Relaxed structures from a DFT study of Cu substituting for Al at the coincidence interface of RuAl(110) with O-terminated α-quartz SiO2(0001)

They can include metastable forms and reference structures, such as a clean host or a free molecule. Learned potentials proposed many of the starting structures, and made any amorphous part.

A periodic cell (Al65CuO72Ru66Si30), relaxed in r2SCAN with the first 38 atoms held:
234
Lattice="0 8.4365 0 -14.9137 0 0 -0.4803 -0.4658 24.4985" pbc="T T T"
Si -7.204 1.386 21.048
Si -12.244 1.448 21.085
Si -4.684 5.603 21.059
Si -9.737 5.685 21.062
Si -2.287 1.564 21.209
Si -14.626 5.866 21.15
O -5.94 1.934 21.897
O -3.353 5.96 21.913
O -13.342 0.714 22.037
O -10.944 1.733 22.004
O -10.786 4.905 22.041
O -5.75 5.009 22.131
O -13.321 6.007 22.081
O -8.534 6.11 22.073
O -8.107 0.61 22.187
O -1.005 1.626 22.215
O -3.445 1.168 22.319
O -0.766 5.387 22.341
Al -2.356 5.418 23.339
Al -5.171 1.172 23.378
Al -14.395 1.254 23.397
Ru -10.044 3.383 23.498
Ru -6.549 3.363 23.513
Al -11.093 0.989 23.643
Al -8.234 5.227 23.639
Al -11.251 5.661 23.627
Ru -9.485 7.542 23.556
Ru -12.856 7.611 23.581
Ru -3.693 7.573 23.608
Al -8.305 1.555 23.715
Ru -0.801 3.388 23.709
Al -14.129 5.356 23.68
Ru -6.838 7.683 23.672
Al -2.236 1.227 23.808
Ru -3.743 3.349 23.796
Al -5.337 5.646 23.759
Ru -0.823 7.485 23.801
Ru -12.723 3.238 23.884
Ru -6.24 1.712 1.103
Ru -12.243 1.812 1.057
Ru -3.237 5.907 1.107
Ru -9.244 5.955 1.139
Ru -0.334 6.008 1.144
Ru -9.259 1.722 1.185
Ru -0.239 1.696 1.198
Ru -3.333 1.756 1.186
Al -7.767 3.838 1.163
Al -4.838 3.862 1.24
Ru -12.213 5.925 1.182
Ru -6.3 5.962 1.179
Al -10.737 8.048 1.164
Al -4.754 8.052 1.199
Al -1.733 3.816 1.291
Al -13.811 3.891 1.322
Al -10.634 3.87 1.314
Al -13.642 8.058 1.266
Al -7.778 8.063 1.259
Al -1.856 8.102 1.276
Al -13.677 1.718 3.333
Al -10.747 1.732 3.321
Al -7.732 1.71 3.296
Al -4.803 1.732 3.309
Al -1.78 1.718 3.303
Ru -12.223 3.835 3.342
Ru -9.215 3.816 3.343
Ru -6.282 3.844 3.282
Ru -3.278 3.825 3.303
Al -13.713 5.949 3.324
Al -10.711 5.933 3.325
Al -4.741 5.936 3.258
Al -1.779 5.947 3.295
Al -7.794 5.957 3.303
Ru -12.194 8.044 3.322
Ru -6.253 8.044 3.319
Ru -9.256 8.061 3.318
Ru -3.296 8.057 3.31
Ru -0.283 8.054 3.307
Ru -0.29 3.828 3.372
Ru -6.254 1.721 5.436
Ru -3.28 1.721 5.407
Ru -0.277 1.718 5.434
Al -10.767 3.819 5.417
Al -7.7 3.828 5.406
Al -4.766 3.832 5.364
Al -1.802 3.819 5.427
Ru -6.254 5.946 5.367
Ru -3.248 5.944 5.377
Ru -0.3 5.936 5.431
Al -13.738 8.036 5.405
Al -10.678 8.044 5.437
Al -7.77 8.052 5.433
Al -4.75 8.055 5.423
Al -1.776 8.059 5.4
Ru -12.216 1.685 5.485
Ru -9.235 1.734 5.473
Al -13.665 3.83 5.462
Ru -9.236 5.91 5.482
Ru -12.202 5.951 5.479
Al -4.728 5.959 7.366
Al -7.715 1.682 7.535
Al -1.806 1.725 7.49
Ru -9.212 3.809 7.534
Ru -6.243 3.818 7.541
Ru -3.322 3.825 7.493
Ru -0.291 3.825 7.51
Al -13.745 5.896 7.508
Al -7.686 5.977 7.481
Ru -6.231 8.059 7.519
Ru -3.22 8.053 7.519
Al -13.712 1.746 7.566
Al -10.734 1.692 7.586
Al -4.724 1.711 7.567
Al -10.712 5.928 7.596
Al -1.794 5.94 7.558
Ru -12.253 8.029 7.554
Ru -0.256 8.043 7.582
Ru -12.124 3.807 7.712
Ru -9.283 8.029 7.703
Al -1.847 3.924 9.443
Ru -6.05 5.915 9.544
Al -13.918 3.803 9.618
Ru -7.805 3.973 9.551
Al -4.73 8.179 9.565
Ru -9.192 1.689 9.676
Ru -0.368 1.704 9.667
Ru -6.252 1.791 9.73
Al -4.701 3.736 9.685
Ru -12.33 5.853 9.673
Ru -3.448 5.965 9.653
Ru -9.068 6.075 9.749
Ru -13.6 8.049 9.679
Al -1.76 7.969 9.659
Al -7.485 8.088 9.68
Ru -3.131 1.719 9.845
Ru -10.369 3.909 9.807
Ru -0.268 5.927 9.77
Ru -11.01 8.08 9.773
Ru -12.255 1.787 9.871
Ru -9.284 7.883 11.441
Ru -12.217 3.627 11.463
Al -7.683 2.54 11.581
Al -1.924 5.629 11.644
Al -10.86 5.929 11.636
Cu -3.444 7.754 11.586
Al -1.509 2.577 11.74
Al -7.248 5.795 11.72
Al -14.072 1.115 11.77
Al -4.805 1.63 11.772
Al -10.457 1.844 11.944
Al -13.631 6.284 11.918
O -2.255 4.046 12.644
O -7.388 4.236 12.665
O -4.839 0.15 12.803
O -14.517 8.027 12.774
O -8.99 2.48 12.932
O -13.55 4.654 12.858
O -11.981 6.675 12.946
O -10.458 0.416 13.047
O -14.929 2.377 12.957
O -4.611 2.85 12.998
O -1.97 6.812 12.965
O -6.922 6.9 13.025
Si -3.503 3.706 13.725
Si -8.386 3.693 13.844
Si -0.904 7.716 13.761
Si -5.964 7.939 13.775
Si -14.087 3.496 13.858
Si -11.284 7.79 13.927
O -1.718 0.569 14.316
O -4.174 5.031 14.335
O -6.905 0.704 14.355
O -9.526 4.707 14.354
O -12.425 0.161 14.735
O -12.932 2.733 14.724
O -2.774 2.898 14.924
O -15.032 4.288 14.901
O -15.185 6.938 15.02
O -10.282 7.092 14.997
O -7.566 3.124 15.104
O -5.203 7.293 15.065
Si -2.18 1.542 15.536
Si -12.39 1.5 15.64
Si -7.14 1.648 15.638
Si -9.695 5.729 15.621
Si -4.593 5.912 15.621
Si -14.756 5.607 15.799
O -10.883 1.765 16.172
O -13.202 5.733 16.208
O -8.25 5.917 16.303
O -0.875 1.895 16.41
O -3.283 0.884 16.515
O -5.785 1.781 16.492
O -3.24 6.144 16.482
O -8.346 1.083 16.555
O -5.706 5.2 16.57
O -10.722 5.131 16.72
O -13.327 1.217 16.918
O -0.724 5.467 17.126
Si -9.767 1.33 17.28
Si -7.114 5.408 17.349
Si -4.609 1.157 17.399
Si -12.161 5.416 17.405
Si -14.79 1.392 17.561
Si -2.249 5.584 17.619
O -5.048 -0.25 18.043
O -10.159 -0.055 18.023
O -7.536 4.018 18.066
O -2.681 4.108 18.087
O -0.41 -0.008 18.164
O -12.66 4.104 18.207
O -9.656 2.516 18.374
O -12.086 6.662 18.432
O -6.997 6.533 18.503
O -4.332 2.18 18.625
O -14.704 2.493 18.739
O -2.23 6.607 18.871
Si -8.607 3.467 19.158
Si -6.033 7.621 19.192
Si -11.121 7.742 19.161
Si -3.553 3.432 19.255
Si -13.653 3.553 19.36
Si -1.248 7.776 19.38
O -6.893 0.386 19.823
O -11.991 0.499 19.801
O -9.359 4.722 19.822
O -4.549 4.535 19.853
O -14.51 4.76 19.997
O -2.181 0.444 20.078
O -7.924 2.651 20.359
O -10.309 7.029 20.357
O -5.185 6.979 20.391
O -12.811 2.859 20.538
O -2.596 2.961 20.483
O -15.124 7.237 20.49

A periodic cell (Al65CuO72Ru66Si30), relaxed in r2SCAN with the first 38 atoms held:
234
Lattice="0 8.4365 0 -14.9137 0 0 -0.4803 -0.4658 24.4985" pbc="T T T"
Si -7.204 1.386 21.048
Si -12.244 1.448 21.085
Si -4.684 5.603 21.059
Si -9.737 5.685 21.062
Si -2.287 1.564 21.209
Si -14.626 5.866 21.15
O -5.94 1.934 21.897
O -3.353 5.96 21.913
O -13.342 0.714 22.037
O -10.944 1.733 22.004
O -10.786 4.905 22.041
O -5.75 5.009 22.131
O -13.321 6.007 22.081
O -8.534 6.11 22.073
O -8.107 0.61 22.187
O -1.005 1.626 22.215
O -3.445 1.168 22.319
O -0.766 5.387 22.341
Al -2.356 5.418 23.339
Al -5.171 1.172 23.378
Al -14.395 1.254 23.397
Ru -10.044 3.383 23.498
Ru -6.549 3.363 23.513
Al -11.093 0.989 23.643
Al -8.234 5.227 23.639
Al -11.251 5.661 23.627
Ru -9.485 7.542 23.556
Ru -12.856 7.611 23.581
Ru -3.693 7.573 23.608
Al -8.305 1.555 23.715
Ru -0.801 3.388 23.709
Al -14.129 5.356 23.68
Ru -6.838 7.683 23.672
Al -2.236 1.227 23.808
Ru -3.743 3.349 23.796
Al -5.337 5.646 23.759
Ru -0.823 7.485 23.801
Ru -12.723 3.238 23.884
Ru -6.24 1.706 1.103
Ru -12.239 1.808 1.057
Ru -3.237 5.901 1.109
Ru -9.242 5.95 1.142
Ru -0.334 6.002 1.145
Ru -9.256 1.718 1.186
Ru -0.237 1.692 1.195
Ru -3.332 1.75 1.187
Al -7.763 3.835 1.165
Al -4.839 3.856 1.243
Ru -12.209 5.92 1.182
Ru -6.297 5.956 1.181
Al -10.732 8.044 1.165
Al -4.754 8.046 1.201
Al -1.734 3.81 1.293
Al -13.806 3.886 1.321
Al -10.63 3.864 1.316
Al -13.641 8.052 1.265
Al -7.775 8.056 1.26
Al -1.854 8.096 1.276
Al -13.669 1.71 3.319
Al -10.739 1.722 3.321
Al -7.727 1.7 3.296
Al -4.805 1.722 3.307
Al -1.775 1.71 3.297
Ru -12.212 3.827 3.346
Ru -9.208 3.808 3.349
Ru -6.281 3.835 3.291
Ru -3.282 3.815 3.308
Al -13.706 5.939 3.322
Al -10.703 5.925 3.328
Al -7.787 5.948 3.308
Al -4.743 5.927 3.265
Al -1.777 5.935 3.302
Ru -12.189 8.035 3.321
Ru -6.25 8.033 3.325
Ru -3.294 8.046 3.312
Ru -0.28 8.042 3.309
Ru -9.248 8.051 3.322
Ru -0.282 3.819 3.367
Ru -6.251 1.703 5.441
Ru -3.278 1.707 5.394
Ru -0.259 1.7 5.418
Al -10.748 3.808 5.433
Al -7.7 3.816 5.429
Al -4.779 3.816 5.385
Al -1.785 3.807 5.41
Ru -6.254 5.933 5.381
Ru -3.253 5.927 5.384
Ru -0.286 5.924 5.43
Al -13.726 8.02 5.408
Al -10.673 8.034 5.435
Al -7.759 8.036 5.449
Al -4.746 8.037 5.432
Al -1.773 8.04 5.405
Ru -12.214 1.677 5.473
Ru -9.221 1.722 5.471
Al -13.656 3.82 5.459
Ru -12.19 5.937 5.479
Ru -9.224 5.902 5.488
Al -1.783 1.697 7.436
Al -4.743 5.924 7.392
Al -10.745 1.684 7.547
Ru -3.289 3.804 7.464
Ru -0.273 3.8 7.502
Al -13.732 5.878 7.51
Al -1.774 5.927 7.54
Al -7.669 5.953 7.523
Ru -6.208 8.038 7.542
Ru -3.216 8.029 7.529
Al -13.697 1.728 7.571
Al -7.699 1.666 7.55
Al -4.716 1.69 7.553
Ru -9.191 3.806 7.58
Ru -6.27 3.802 7.58
Al -10.7 5.909 7.598
Ru -12.247 8.008 7.555
Ru -0.246 8.03 7.587
Ru -12.12 3.795 7.713
Ru -9.29 8.019 7.687
Al -1.812 3.93 9.429
Ru -9.245 1.65 9.617
Al -4.62 3.686 9.585
Al -13.906 3.777 9.619
Ru -6.035 5.843 9.611
Ru -3.422 5.92 9.62
Al -4.677 8.113 9.628
Ru -6.186 1.735 9.738
Ru -0.39 1.677 9.665
Ru -7.833 3.861 9.691
Ru -12.313 5.84 9.677
Ru -9.073 6.027 9.707
Al -1.777 7.918 9.669
Ru -13.59 8.036 9.678
Al -7.475 8.033 9.659
Ru -3.057 1.696 9.778
Ru -10.377 3.876 9.836
Ru -0.248 5.921 9.757
Ru -11.001 8.053 9.784
Ru -12.242 1.773 9.89
Ru -12.198 3.661 11.479
Ru -9.217 7.957 11.473
Al -7.785 1.812 11.569
Cu -6.055 3.767 11.556
Al -1.937 5.688 11.633
Al -10.802 5.984 11.628
Al -1.467 2.617 11.735
Al -7.386 6.005 11.742
Al -14.046 1.137 11.764
Al -4.6 1.512 11.754
Al -13.587 6.346 11.939
Al -10.45 1.901 11.973
O -2.255 4.066 12.607
O -4.624 2.94 12.847
O -14.47 8.043 12.763
O -4.766 0.194 12.868
O -14.904 2.425 12.937
O -8.876 2.578 12.865
O -13.529 4.712 12.868
O -7.324 4.651 12.925
O -11.94 6.735 12.925
O -7.075 7.272 12.897
O -1.833 6.715 13.017
O -10.406 0.493 13.1
Si -3.505 3.739 13.671
Si -8.34 3.791 13.827
Si -0.855 7.707 13.766
Si -5.967 8.066 13.752
Si -14.082 3.55 13.856
Si -11.251 7.836 13.932
O -1.683 0.566 14.296
O -4.199 5.027 14.313
O -6.85 0.853 14.376
O -9.599 4.672 14.356
O -12.412 0.195 14.721
O -12.937 2.77 14.719
O -2.833 2.845 14.829
O -15.045 4.335 14.886
O -10.283 7.097 15.001
O -5.339 7.248 15.02
O -7.578 3.204 15.125
O -15.097 7.015 15.06
Si -2.216 1.521 15.495
Si -12.412 1.528 15.635
Si -9.716 5.714 15.609
Si -4.645 5.918 15.59
Si -7.154 1.741 15.674
Si -14.755 5.641 15.806
O -10.923 1.791 16.207
O -13.205 5.711 16.238
O -8.262 5.902 16.277
O -3.348 0.873 16.449
O -0.96 1.925 16.421
O -3.284 6.169 16.445
O -8.374 1.13 16.543
O -5.824 1.853 16.572
O -5.717 5.185 16.569
O -10.723 5.138 16.739
O -13.392 1.234 16.875
O -0.765 5.497 17.103
Si -9.788 1.345 17.289
Si -7.132 5.403 17.332
Si -4.626 1.168 17.399
Si -12.158 5.409 17.427
Si -14.842 1.413 17.543
Si -2.292 5.613 17.587
O -5.069 -0.246 18.028
O -10.163 -0.053 18.019
O -7.553 4.017 18.062
O -2.712 4.135 18.066
O -0.443 0.01 18.156
O -12.648 4.094 18.229
O -9.673 2.514 18.4
O -7.014 6.534 18.485
O -12.09 6.659 18.45
O -4.279 2.154 18.635
O -14.722 2.506 18.726
O -2.266 6.627 18.847
Si -8.613 3.466 19.162
Si -6.046 7.616 19.179
Si -11.118 7.743 19.162
Si -3.538 3.434 19.253
Si -13.663 3.547 19.362
Si -1.266 7.775 19.371
O -6.896 0.38 19.826
O -11.988 0.502 19.801
O -9.36 4.723 19.826
O -4.545 4.516 19.871
O -14.514 4.756 20.001
O -2.191 0.432 20.093
O -7.92 2.654 20.362
O -10.304 7.034 20.36
O -5.191 6.967 20.373
O -12.831 2.852 20.546
O -2.568 2.964 20.474
O -15.135 7.225 20.47

A periodic cell (Al65CuO72Ru66Si30), relaxed in r2SCAN with the first 38 atoms held:
234
Lattice="0 8.4365 0 -14.9137 0 0 -0.4803 -0.4658 24.4985" pbc="T T T"
Si -7.204 1.386 21.048
Si -12.244 1.448 21.085
Si -4.684 5.603 21.059
Si -9.737 5.685 21.062
Si -2.287 1.564 21.209
Si -14.626 5.866 21.15
O -5.94 1.934 21.897
O -3.353 5.96 21.913
O -13.342 0.714 22.037
O -10.944 1.733 22.004
O -10.786 4.905 22.041
O -5.75 5.009 22.131
O -13.321 6.007 22.081
O -8.534 6.11 22.073
O -8.107 0.61 22.187
O -1.005 1.626 22.215
O -3.445 1.168 22.319
O -0.766 5.387 22.341
Al -2.356 5.418 23.339
Al -5.171 1.172 23.378
Al -14.395 1.254 23.397
Ru -10.044 3.383 23.498
Ru -6.549 3.363 23.513
Al -11.093 0.989 23.643
Al -8.234 5.227 23.639
Al -11.251 5.661 23.627
Ru -9.485 7.542 23.556
Ru -12.856 7.611 23.581
Ru -3.693 7.573 23.608
Al -8.305 1.555 23.715
Ru -0.801 3.388 23.709
Al -14.129 5.356 23.68
Ru -6.838 7.683 23.672
Al -2.236 1.227 23.808
Ru -3.743 3.349 23.796
Al -5.337 5.646 23.759
Ru -0.823 7.485 23.801
Ru -12.723 3.238 23.884
Ru -6.243 1.719 1.103
Ru -12.248 1.818 1.053
Ru -3.243 5.913 1.111
Ru -9.247 5.96 1.139
Ru -0.343 6.012 1.144
Ru -9.264 1.729 1.183
Ru -0.246 1.704 1.196
Ru -3.34 1.762 1.185
Al -7.771 3.844 1.165
Al -4.845 3.87 1.247
Ru -12.218 5.929 1.18
Ru -6.303 5.967 1.179
Al -10.742 8.052 1.163
Al -4.761 8.056 1.199
Al -1.741 3.822 1.292
Al -13.817 3.897 1.325
Al -10.639 3.877 1.315
Al -13.652 8.063 1.263
Al -7.782 8.069 1.258
Al -1.863 8.107 1.277
Al -13.691 1.731 3.318
Al -10.76 1.742 3.311
Al -7.737 1.72 3.29
Al -4.818 1.747 3.306
Al -1.792 1.729 3.298
Ru -12.232 3.846 3.345
Ru -9.223 3.827 3.348
Ru -3.29 3.836 3.312
Ru -6.296 3.858 3.295
Al -10.724 5.944 3.319
Al -4.753 5.944 3.267
Al -13.727 5.958 3.318
Al -7.797 5.968 3.304
Al -1.799 5.958 3.307
Ru -12.208 8.055 3.315
Ru -9.265 8.07 3.313
Ru -6.262 8.053 3.321
Ru -3.31 8.069 3.311
Ru -0.298 8.062 3.307
Ru -0.305 3.842 3.374
Ru -6.269 1.732 5.435
Ru -3.301 1.737 5.396
Ru -0.287 1.736 5.421
Al -10.775 3.836 5.432
Al -7.716 3.845 5.43
Al -1.823 3.842 5.432
Al -4.791 3.852 5.385
Ru -0.313 5.95 5.433
Ru -6.266 5.965 5.385
Ru -3.276 5.964 5.397
Al -13.759 8.049 5.401
Al -10.702 8.061 5.42
Al -7.788 8.067 5.426
Al -4.764 8.067 5.429
Al -1.794 8.073 5.4
Ru -12.242 1.701 5.464
Ru -9.247 1.753 5.453
Al -13.679 3.847 5.463
Ru -9.252 5.928 5.464
Ru -12.224 5.966 5.47
Al -1.81 1.75 7.442
Al -4.757 5.977 7.435
Al -10.777 1.726 7.525
Al -7.741 1.707 7.529
Ru -0.306 3.842 7.511
Ru -3.347 3.857 7.503
Al -13.764 5.916 7.516
Al -7.723 5.991 7.475
Ru -12.277 8.045 7.55
Ru -6.259 8.081 7.512
Ru -3.242 8.072 7.526
Al -4.74 1.727 7.56
Al -13.732 1.762 7.568
Ru -9.209 3.837 7.586
Ru -6.286 3.839 7.584
Al -10.739 5.936 7.557
Al -1.804 5.965 7.552
Ru -0.282 8.07 7.587
Ru -12.154 3.825 7.711
Ru -9.328 8.066 7.656
Al -1.847 3.983 9.448
Ru -9.302 1.669 9.607
Al -13.943 3.824 9.628
Ru -9.15 6.049 9.618
Ru -6.183 5.966 9.558
Cu -4.739 8.209 9.577
Ru -0.417 1.714 9.674
Ru -6.226 1.826 9.704
Ru -3.121 1.806 9.731
Al -4.737 3.845 9.69
Ru -7.819 3.901 9.679
Ru -12.327 5.848 9.675
Ru -3.401 6.008 9.719
Ru -13.624 8.043 9.675
Al -1.832 8 9.674
Ru -11.03 8.063 9.74
Al -7.516 8.109 9.667
Ru -10.381 3.89 9.843
Ru -0.29 5.971 9.779
Ru -12.273 1.788 9.857
Al -7.8 1.887 11.513
Ru -12.21 3.616 11.465
Al -4.853 6.888 11.541
Ru -9.27 7.916 11.452
Al -10.811 5.95 11.618
Al -4.658 1.575 11.676
Al -1.458 2.621 11.729
Al -1.976 5.676 11.699
Al -7.564 5.947 11.729
Al -14.071 1.107 11.768
Al -13.601 6.29 11.931
Al -10.485 1.85 11.976
O -2.259 4.009 12.645
O -4.606 0.02 12.694
O -6.279 6.78 12.801
O -14.469 8.017 12.789
O -8.905 2.439 12.882
O -13.528 4.649 12.861
O -7.603 4.627 12.859
O -11.964 6.666 12.928
O -14.911 2.386 12.959
O -4.541 2.698 13.013
O -10.434 0.406 13.074
O -1.821 6.67 13.112
Si -3.48 3.63 13.728
Si -8.398 3.679 13.828
Si -0.827 7.681 13.819
Si -5.713 7.936 13.801
Si -14.061 3.494 13.867
Si -11.243 7.74 13.934
O -1.669 0.541 14.333
O -6.806 0.579 14.292
O -4.189 4.96 14.312
O -9.655 4.422 14.543
O -12.922 2.687 14.718
O -12.361 0.103 14.782
O -14.984 4.312 14.912
O -10.231 6.965 14.941
O -2.74 2.874 14.951
O -7.451 3.037 14.981
O -15.054 6.997 15.115
O -5.013 7.3 15.102
Si -2.123 1.518 15.548
Si -12.352 1.471 15.642
Si -7.088 1.582 15.565
Si -9.684 5.616 15.646
Si -4.497 5.853 15.624
Si -14.672 5.613 15.827
O -10.845 1.759 16.16
O -13.107 5.68 16.214
O -8.186 5.839 16.219
O -5.738 1.693 16.43
O -0.817 1.895 16.407
O -3.12 6.05 16.439
O -3.219 0.863 16.542
O -8.318 1.032 16.461
O -5.639 5.213 16.581
O -13.277 1.209 16.935
O -10.64 5.178 16.871
Si -9.714 1.314 17.243
O -0.622 5.447 17.169
Si -7.072 5.41 17.323
Si -4.565 1.142 17.392
Si -12.118 5.426 17.465
Si -14.744 1.389 17.567
Si -2.157 5.552 17.629
O -10.124 -0.054 18.015
O -4.995 -0.249 18.073
O -7.477 4.04 18.085
O -2.609 4.092 18.118
O -0.379 -0.002 18.174
O -9.566 2.508 18.321
O -12.618 4.118 18.269
O -6.993 6.578 18.439
O -12.108 6.703 18.456
O -4.335 2.215 18.583
O -14.673 2.493 18.74
O -2.201 6.613 18.847
Si -8.572 3.478 19.151
Si -6.027 7.63 19.184
Si -11.1 7.763 19.156
Si -3.541 3.439 19.251
Si -13.644 3.558 19.383
Si -1.232 7.785 19.378
O -6.89 0.395 19.813
O -11.962 0.53 19.79
O -4.533 4.551 19.838
O -9.35 4.716 19.822
O -14.524 4.758 20
O -2.176 0.448 20.071
O -10.298 7.032 20.35
O -7.914 2.658 20.364
O -5.213 6.969 20.395
O -2.611 2.958 20.493
O -15.123 7.241 20.497
O -12.825 2.866 20.575

A slab (Al65CuO72Ru66Si30, net moment 1.3 μB), relaxed in r2SCAN with the first 38 atoms held:
234
Lattice="0 8.4365 0 -14.9137 0 0 0 0 36.77" pbc="T T F"
Si -7.204 1.386 15.148
Si -12.244 1.448 15.185
Si -4.684 5.603 15.159
Si -9.737 5.685 15.162
Si -14.626 5.866 15.25
Si -2.287 1.564 15.309
O -5.94 1.934 15.997
O -3.353 5.96 16.013
O -13.342 0.714 16.137
O -10.944 1.733 16.104
O -10.786 4.905 16.141
O -5.75 5.009 16.231
O -13.321 6.007 16.181
O -8.534 6.11 16.173
O -8.107 0.61 16.287
O -1.005 1.626 16.315
O -3.445 1.168 16.419
O -0.766 5.387 16.441
Al -2.356 5.418 17.439
Al -5.171 1.172 17.478
Al -14.395 1.254 17.497
Ru -10.044 3.383 17.598
Ru -6.549 3.363 17.613
Al -11.093 0.989 17.743
Al -8.234 5.227 17.739
Al -11.251 5.661 17.727
Ru -9.485 7.542 17.656
Ru -12.856 7.611 17.681
Ru -3.693 7.573 17.708
Al -8.305 1.555 17.815
Ru -0.801 3.388 17.809
Al -14.129 5.356 17.78
Ru -6.838 7.683 17.772
Al -2.236 1.227 17.909
Ru -3.743 3.349 17.896
Al -5.337 5.646 17.859
Ru -0.823 7.485 17.901
Ru -12.723 3.238 17.984
O -13.851 2.837 6.516
O -3.94 2.79 6.52
O -1.363 6.989 6.505
O -8.907 2.72 6.586
O -11.407 6.955 6.597
O -6.419 6.984 6.592
O -14.808 1.983 7.497
O -4.861 2.013 7.595
O -12.311 6.102 7.625
O -2.321 6.217 7.551
O -9.785 1.904 7.668
O -7.321 6.194 7.673
Si -13.894 3.189 8.094
Si -8.885 3.176 8.137
Si -3.903 3.239 8.072
Si -6.386 7.439 8.143
Si -1.37 7.437 8.057
Si -11.424 7.354 8.165
O -2.024 0.366 8.55
O -9.603 4.502 8.649
O -4.53 4.609 8.583
O -12.161 0.229 8.693
O -7.047 0.357 8.651
O -14.597 4.506 8.654
O -2.67 2.876 9.045
O -12.681 2.799 9.082
O -7.62 2.885 9.1
O -10.179 7.028 9.141
O -5.139 7.108 9.112
O -0.158 7.074 9.058
Si -2.125 1.498 9.686
Si -14.579 5.692 9.74
Si -4.608 5.717 9.746
Si -12.166 1.428 9.769
Si -7.102 1.506 9.776
Si -9.632 5.644 9.784
O -10.678 1.66 10.346
O -13.098 5.896 10.349
O -0.685 1.807 10.356
O -8.163 5.869 10.413
O -3.164 5.987 10.425
O -5.651 1.749 10.45
O -3.145 0.979 10.831
O -8.156 1.051 10.916
O -5.642 5.191 10.875
O -13.168 1.052 10.992
O -10.643 5.183 10.966
O -0.664 5.325 10.96
Si -4.582 1.187 11.531
Si -9.639 1.252 11.516
Si -7.1 5.387 11.538
Si -14.644 1.339 11.578
Si -12.116 5.462 11.561
Si -2.138 5.507 11.582
O -5.074 8.215 12.142
O -0.335 0.001 12.245
O -7.546 3.987 12.212
O -2.606 4.081 12.176
O -10.072 8.3 12.213
O -12.645 4.135 12.307
O -9.653 2.457 12.591
O -12.094 6.668 12.631
O -4.42 2.253 12.74
O -14.618 2.487 12.718
O -7.03 6.535 12.672
O -2.111 6.602 12.781
Si -8.616 3.459 13.312
Si -3.534 3.455 13.337
Si -6.039 7.633 13.307
Si -11.106 7.739 13.32
Si -13.642 3.555 13.438
Si -1.216 7.783 13.425
O -6.902 0.408 13.913
O -11.974 0.524 13.894
O -4.506 4.581 13.928
O -9.375 4.741 13.912
O -14.522 4.74 14.098
O -2.161 0.431 14.164
O -7.92 2.687 14.529
O -5.181 6.995 14.502
O -10.321 7.053 14.541
O -12.827 2.853 14.633
O -2.597 2.951 14.567
O -0.221 7.22 14.565
Ru -12.732 1.354 19.647
Ru -6.72 1.248 19.701
Ru -3.727 5.442 19.715
Ru -9.724 5.491 19.737
Ru -0.83 5.542 19.743
Ru -0.733 1.232 19.794
Ru -9.74 1.26 19.776
Ru -3.823 1.292 19.784
Al -8.243 3.376 19.763
Al -5.327 3.401 19.849
Ru -12.699 5.44 19.759
Ru -6.782 5.498 19.776
Al -11.219 7.583 19.752
Al -5.24 7.584 19.802
Al -14.319 3.422 19.932
Al -11.105 3.402 19.914
Al -2.23 3.352 19.896
Al -14.137 7.593 19.854
Al -8.261 7.599 19.858
Al -2.348 7.636 19.88
Al -8.215 1.25 21.873
Al -14.179 1.265 21.908
Al -11.236 1.278 21.891
Al -5.293 1.276 21.911
Al -2.285 1.257 21.891
Ru -12.713 3.381 21.93
Ru -9.695 3.365 21.942
Ru -6.775 3.384 21.902
Ru -3.78 3.37 21.924
Al -14.216 5.49 21.891
Al -11.202 5.477 21.897
Al -8.259 5.503 21.9
Al -5.249 5.477 21.873
Al -2.292 5.491 21.913
Ru -12.689 7.591 21.893
Ru -9.747 7.602 21.909
Ru -6.742 7.588 21.922
Ru -3.793 7.595 21.924
Ru -0.78 7.592 21.91
Ru -0.798 3.373 21.977
Ru -12.715 1.246 24.023
Ru -9.722 1.28 24.019
Ru -6.763 1.267 24.023
Ru -3.774 1.263 24.003
Ru -0.784 1.264 24
Al -11.235 3.374 24.027
Al -8.217 3.378 24.046
Al -5.28 3.37 24.029
Al -2.301 3.375 24.048
Ru -12.718 5.501 24.015
Ru -9.727 5.469 24.031
Ru -6.747 5.483 24.009
Ru -3.782 5.486 24.016
Ru -0.785 5.484 24.012
Al -14.214 7.592 24.011
Al -11.209 7.593 24.023
Al -8.264 7.591 24.032
Al -5.267 7.597 24.043
Al -2.267 7.59 24.021
Al -14.173 3.374 24.056
Al -11.224 1.264 26.041
Al -11.232 5.483 26.042
Al -8.228 1.235 26.108
Al -14.226 1.295 26.085
Al -5.271 1.27 26.112
Al -2.264 1.258 26.073
Ru -3.795 3.375 26.132
Ru -0.787 3.375 26.139
Al -14.221 5.448 26.084
Al -8.222 5.516 26.093
Al -5.272 5.479 26.113
Al -2.276 5.487 26.104
Ru -6.759 7.596 26.147
Ru -3.745 7.59 26.121
Ru -9.683 3.377 26.249
Ru -6.819 3.374 26.202
Ru -12.771 7.591 26.234
Ru -9.827 7.592 26.246
Ru -0.718 7.587 26.183
Ru -12.626 3.371 26.253
Ru -9.788 1.196 28.146
Ru -12.69 5.415 28.141
Ru -9.78 5.557 28.14
Al -5.236 7.608 28.142
Ru -0.801 1.239 28.228
Ru -12.683 1.338 28.15
Ru -3.723 1.258 28.211
Al -14.316 3.367 28.234
Al -5.276 3.362 28.182
Al -2.291 3.36 28.183
Al -8.147 7.598 28.237
Al -2.249 7.599 28.207
Ru -6.743 1.283 28.305
Ru -6.754 5.467 28.276
Ru -3.769 5.485 28.284
Ru -0.784 5.502 28.252
Ru -14.074 7.612 28.431
Ru -10.963 3.379 28.494
Ru -8.39 3.372 28.457
Ru -11.492 7.592 28.47
Al -5.097 1.237 30.133
Al -2.255 5.433 30.137
Al -14.209 1.232 30.152
Cu -2.312 1.336 30.202
Al -8.356 1.366 30.169
Ru -12.762 3.375 30.213
Al -8.356 5.377 30.171
Al -5.264 5.524 30.152
Al -14.128 5.564 30.163
Ru -9.692 7.593 30.215
Al -11.252 1.245 30.274
Al -11.241 5.502 30.268
